Calculated properties

## amorphous Ru36Al24O40, melt-quenched, atoms at rest
r2SCAN + Kubo-Greenwood on PBEsol geometries results
remark: this method missed its lab check on glasses; the true value may be far higher, owing to localization; its elements have begun to separate, so it may depend on the cell's size; a learned potential made the glass
electrical resistivity in the T → 0 limit: 456 μΩ·cm